DFT results

formula	symmetry	functional	total magnetic moment per atom [Bohr magnetons per atom]
V6FeCo	P4/mmm	r²SCAN	0.1